{"formula": "low-density a-InGaZnO4 (ρ = 4.75 g/cm³)", "case": "In atom (bonded to 5 O at 2.03 to 2.28 Å), defect-free, melt-quenched sample 1", "xc": "r2SCAN with semicore states", "remark": "such values missed their lab check, which had only other elements; a learned potential made the glass", "quadrupole coupling C_Q of ¹¹⁵In [MHz]": 265}
{"formula": "amorphous SiO2 with 4.1 OH per nm²", "case": "band of the bend of OH bonded to Si (the lower in wavenumber of 2 such; one mode per cell) at the reacting site after the step O-H* + SiMe3(NMe2) → O-SiMe2(NMe2)* + CH4, 1.5 nm² cell", "xc": "r2SCAN+rVV10", "remark": "one small patch, and a learned potential made the glass; noisy force constants; the product may have lower forms", "share of the named motion in the band [%]": 58}